Computed values

Crystal & Symmetry & System & lab value & Theory & Result \\
\hline
NiMo₂O₇ & R3̄ & - & - & r2SCAN+U & D_calc 3.35 g/cm³; energy above the convex hull of competing phases 23 meV/atom \\
ordered W₀.₅Mo₀.₅NiSi & Cmc2₁ & - & - & r²SCAN & D_calc 10.35 g/cm³; energy of cohesion 5.84 eV atom⁻¹; N(E_F) 0.44 per eV per atom \\
YbGa₂ & P6₃/mmc & - & - & PBE & D_calc 8.35 g/cm³; energy above the convex hull of competing phases -43 meV/atom; energy of cohesion 2.88 eV atom⁻¹; N(E_F) 0.37 per eV per atom \\
TlCd2SbTe4 & R-3m & - & - & r2SCAN+rVV10 & D_calc 6.38 g/cm³; energy above the convex hull of competing phases 51 meV/atom; energy of cohesion 2.56 eV atom⁻¹ \\
Ag₂BaS₂ & I4/mmm & - & - & r2SCAN+rVV10 & D_calc 6.21 g/cm³; energy of cohesion 3.99 eV atom⁻¹ \\
LaAuO & P4/nmm & - & - & r2SCAN+rVV10 & D_calc 9.59 g/cm³; energy of cohesion 6.04 eV atom⁻¹ \\
Ca₂MnO₂(OH)₃ & P1̄ & - & - & r2SCAN+U+rVV10 & D_calc 2.99 g/cm³; energy above the convex hull of competing phases 56 meV/atom \\
AuScSe₂ & R3̄m & spin-restricted & - & r2SCAN+rVV10 & D_calc 7.72 g/cm³; energy of cohesion 4.32 eV atom⁻¹ \\
Tl2SnBr6 & Fm-3m & - & - & r2SCAN+rVV10 & D_calc 5.95 g/cm³; energy above the convex hull of competing phases 6 meV/atom; energy of cohesion 2.79 eV atom⁻¹ \\
NaB₃O₅ (sodium triborate) & P1 & - & (Na2O)0.25(B2O3)0.75 (alloy, amorphous): density = 2.266 g/cm³ (annealed glass, batch composition, Archimedes in kerosene) & r²SCAN & D_calc 2.17 g/cm³; energy of cohesion 6.26 eV atom⁻¹ \\
UNb₂B₄ & Immm & - & - & r²SCAN & D_calc 9.43 g/cm³; energy above the convex hull of competing phases 224 meV/atom; energy of cohesion 6.70 eV atom⁻¹; N(E_F) 0.30 per eV per atom \\
RbAg₂NbSe₄ & C2/m & - & - & r²SCAN & D_calc 4.96 g/cm³; energy above the convex hull of competing phases 35 meV/atom; energy of cohesion 3.65 eV atom⁻¹ \\